clean Si(001)-2x1, reaction 2 P (top layer) → P2(g) + a dimer vacancy (desorption of a group V dimer) at the two atoms of one dimer (bare P and bare P), 2.36 nm² supercell by RPBE//r²SCAN+rVV10 (remark: not checked against measurements; its electronic state is in doubt) -> reaction energy with products at infinite separation 4.10 eV
elementary step SiHCl$_3$* + * → SiHCl$_2$* + Cl* on tetragonal WSi$_2$(112) with Si termination by optB88-vdW//rev-vdW-DF2 (remark: not checked against measurements) -> reaction energy for separately adsorbed reactants and products -1.35 eV
bare Cu(111) slab, reaction RuO4 → RuO3* + O* at a full inhibitor layer of pyrrole (bound by pyrrole → C4H4N* + ½ H2; 4.0 per nm²), surface cell area 1.48 nm² by optB88-vdW//r²SCAN+rVV10 (remark: not checked against measurements; the inhibitors move aside, over an unknown barrier) -> ΔE$_{rxn}$ (separated reactants → adsorbed products) -1.85 eV
surface reaction CH$_2$CH_ads → CH$_2$_ads + CH_ads at the N/Ti-terminated (100) surface of TiN by optB88-vdW//rev-vdW-DF2 (remark: not checked against measurements) -> reaction energy for separately adsorbed reactants and products 1.79 eV
bare amorphous HfO2, reaction MoO2Cl2 → MoO2Cl* + Cl*, 1.19 nm² cell by ωB97M-V//r²SCAN+rVV10 (remark: not checked against measurements; one patch of a glass that a learned potential made; the path is probably at a poor site) -> ΔE$_{rxn}$ (separated reactants → adsorbed products) -2.92 eV
bare W(110) slab, reaction C6H9* + H2 → hexyne + H* at a full inhibitor layer of 3-hexyne (bound by hexyne → C6H9* + ½ H2; 3.4 per nm²), surface cell area 1.48 nm² by RPBE//r²SCAN+rVV10 (remark: r2SCAN+rVV10 missed its lab check on layers' densities and losses) -> ΔE$_{rxn}$ (separated reactants → adsorbed products) -0.82 eV, E(separated products) − E(separated reactants) 0.37 eV, reaction energy for desorption of the gaseous product 1.20 eV
reaction SiH$_3$Cl* → SiH$_2$Cl* + H* on Ru/Si-terminated CsCl-type RuSi(110) by r²SCAN+rVV10//rev-vdW-DF2 (remark: not checked against measurements) -> reaction energy for separately adsorbed reactants and products 0.03 eV
reaction Me-amd* → CH3CNCH3* + CH3N* on Si-terminated MnP-type RhSi(011) (axes b < a < c), Me-amd: N,N'-dimethylacetamidinate by optB88-vdW//rev-vdW-DF2 (remark: not checked against measurements) -> reaction energy for separately adsorbed reactants and products 0.97 eV
bare C54-TiSi2(001), reaction [C4H9S]* + MoCl5 → Cl* + [C4H9S]MoCl4 at a full inhibitor layer of butanethiol (bound by BuSH → C4H9S* + H*; 5.1 per nm²), less one molecule per cell,, 1.57 nm² cell by rev-vdW-DF2//r²SCAN+rVV10 (remark: not checked against measurements; the slab has a lower form) -> E(separated products) − E(separated reactants) 0.18 eV
reaction Ru(cymene)(chd)* → Ru(cyclo[C(CH(CH3)2)CHCHC(CH2)CHCH])(chd)* + H* on Ru(0001), chd: 1,3-cyclohexadiene, cymene: p-cymene by optB88-vdW//rev-vdW-DF2 (remark: this method puts whole depositions too far uphill) -> reaction energy for separately adsorbed reactants and products -2.61 eV
the reaction Ni(CO)* → Ni* + CO* on Ni/Si-terminated NiSi(111) by RPBE//rev-vdW-DF2 (remark: this method puts whole depositions too far uphill) -> reaction energy for separately adsorbed reactants and products 0.84 eV
the reaction SiBr2CH3* → SiBrCH3* + Br* on Si-terminated TaSi2(10-12) by RPBE//rev-vdW-DF2 (remark: not checked against measurements) -> reaction energy for separately adsorbed reactants and products -0.40 eV
clean Si(001)-2x1, reaction In (second layer) + Si (top layer) → In (top layer) + Si (second layer) (direct exchange between the top two layers; the two bonded atoms swap places directly, with no adatom or vacancy to help), 2.36 nm² supercell by RPBE//r²SCAN+rVV10 (remark: not checked against measurements; the surface rearranged as it relaxed) -> reaction energy (negative = exothermic) -0.66 eV
surface reaction CH$_3$N(C)CH$_2$C(ads) + O(ads) → CH$_3$N(C)CHC(ads) + OH(ads) on Ni(111) by rev-vdW-DF2 (remark: not checked against measurements) -> reaction energy for separately adsorbed reactants and products 0.20 eV
the reaction Rh(acac)(CO)2* → Rh(CH3C(O)CHC(CH2)O)(CO)2* + H* on Rh(111), acac: acetylacetonate by r²SCAN+rVV10//rev-vdW-DF2 (remark: this method puts whole depositions too far uphill; the slab's lower magnetic state isn't used) -> reaction energy for separately adsorbed reactants and products -0.55 eV
reaction SiCl2N(C(CH3)(NCH3))(CH3)* → Me-amd* + SiCl2* on Sc/Si-terminated ScSi(010) (axes c < a < b), Me-amd: N,N'-dimethylacetamidinate by optB88-vdW//rev-vdW-DF2 (remark: not checked against measurements; the program warned about an electronic state) -> reaction energy for separately adsorbed reactants and products -1.01 eV
CH₃CH₂C(O)CHCCHC(a) → CH₃CH₂C(O)CHCCC(a) + H(a) on the Ir(211) facet by optB88-vdW//rev-vdW-DF2 (remark: not checked against measurements) -> reaction energy for separately adsorbed reactants and products 0.17 eV
the reaction Mo(PhMe)* → Mo(cyclo[C(CH2)CHCHCHCHCH])* + H* on Mo(110) by rev-vdW-DF2 (remark: this method puts whole depositions too far uphill) -> reaction energy for separately adsorbed reactants and products -0.74 eV
methylated amorphous SiO$_2$ as a model for SiOCH, with 2.8 Si–CH$_3$ nm⁻² and 1.4 OH nm⁻², reaction O-H* + Ru(dmpd)2 → O-Ru(dmpd)* + Hdmpd (Ru(dmpd)2 = bis(2,4-dimethylpentadienyl)ruthenium) at a full inhibitor layer of acetic acid (bound by AcOH + OH* → C2H3O2* + H2O; 0.7 per nm²), surface cell area 1.45 nm² by optB88-vdW//r²SCAN+rVV10 (remark: not checked against measurements; one patch of a glass that a learned potential made; the slab may have a lower form) -> ΔE$_{rxn}$ (separated reactants → adsorbed products) 1.34 eV, E(separated products) − E(separated reactants) 1.40 eV
Zr$_2$Al$_2$O$_7$ glass, reaction Zr-O + H2O → Zr-OH + H-O of one molecule with one Zr-O bond, average of 3 typical bonds by PBE0-D3(BJ) on r²SCAN+rVV10 geometries (remark: the same calculation in r2SCAN+rVV10 missed its lab check on reaction energies; a learned potential made the glass; the search is unsure in glasses with a metal; many such bonds gave no path; at some sites the attacked bond doesn't fully break) -> net reaction energy E$_{rxn}$ (reference: molecule in vacuum and empty glass matrix, negative values favorable) 1.40 eV
CH$_3$OH* → CH$_3$O* + H* on the Al-terminated θ-CuAl$_2$(001) surface by RPBE//rev-vdW-DF2 (remark: not checked against measurements) -> reaction energy for separately adsorbed reactants and products -0.77 eV
hydrogenated amorphous silicon carbonitride (SiCN:H) with 21% H (modelled as Si46N32C26H28), reaction Si-N + HF → Si-F + H-N of one molecule with one Si-N bond, lowest found in a search over such bonds by rev-vdW-DF2 on r²SCAN+rVV10 geometries (remark: the same calculation in r2SCAN+rVV10 missed its lab check on reaction energies; the glass is a bond-switching model; this glass's gap and easiest reactions may be those of defects) -> net reaction energy E$_{rxn}$ (reference: molecule in vacuum and empty glass matrix, negative values favorable) -1.95 eV
Ti(0001) with 5.1 Cl per nm² on its terrace, etch step *TiCl2 + *Cl → TiCl3(g) (the Ti is an adatom, and takes Cl from the terrace), 1.19 nm² cell by RPBE//r²SCAN+rVV10 (remark: not checked against measurements; its electronic state is in doubt; r2SCAN+rVV10's magnetism here may be an artefact; the open-shell product is less sure) -> ΔE$_{rxn}$ (to separated products) 3.13 eV
bond scission of adsorbed CH$_3$C(NH)NH$_2$ that gives CH$_3$C(N)NH$_2$* and H* on cobalt (0001) by optB88-vdW//rev-vdW-DF2 (remark: not checked against measurements) -> reaction energy for separately adsorbed reactants and products -0.59 eV